* an As dangling bond (backed by two Ga) near the interface of Al2O3 on As-terminated GaAs(001), 0.7 Å into the GaAs from interface 1, the upper As-terminated (001) face of GaAs against Al2O3, total charge -1, reaction: As-H + H in a bond of the channel → bare As + H2: HISS (remark: one path at one site in one model; the bonds that change differ from those named; the H2 is bound to the site; an end point may not be fully relaxed; the path dips below its end; not checked against measurements) energy of the final state relative to the neutral dangling bond alone, H2 in the gas and an electron at the conduction edge of GaAs -0.75 eV